DFT results

Crystal	Space group	Case	Method	Remark	Result
ordered Hf0.5Zr0.5O2	Pc	Pt_Hf center, ferroelectric orthorhombic phase with alternating (001) planes of Hf and Zr, q = -2	r2SCAN meta-GGA	such values missed their lab check, which had only other elements	initial-state ΔEB(Zr 3d) w.r.t. perfect crystal (one atom at r = 4.1 Å from defect center, higher-valued of 2 site types at this r) -0.44 eV; initial-state Zr 3d core-level shift ΔEB with respect to the perfect crystal for the atom at 4.3 Å from the defect centre -0.59 eV
monoclinic ZrO2	P21/c	interstitial O, charge +2	r2SCAN meta-GGA	such values missed their lab check, which had only other elements	initial-state Zr 3d core-level shift ΔEB with respect to the perfect crystal for the atom at 2.3 Å from the defect centre 0.64 eV; initial-state Zr 3d core-level shift ΔEB with respect to the perfect crystal for the atom at 2.6 Å from the defect centre 0.41 eV; initial-state Zr 3d core-level shift ΔEB with respect to the perfect crystal for the atom at 3.0 Å from the defect centre 0.54 eV; initial-state Zr 3d core-level binding-energy shift relative to the perfect crystal (single atom 3.1 Å from the defect center, lower value of the 2 inequivalent sites at that distance) 0.33 eV; initial-state ΔEB(Zr 3d) w.r.t. perfect crystal (one atom at r = 3.1 Å from defect center, higher-valued of 2 site types at this r) 0.53 eV